Simulation summary

At the PET-MAD-S 1.6 (machine-learned potential) level, CuAu-ordered Ga0.5Al0.5N (P = 7.5 GPa) shows an average volume per atom of 10.5 Å^3/atom. At the DFT (LDA) level, ordered Ge0.25Si0.75 [P2/m] shows an average volume per atom of 20.1 Å^3/atom.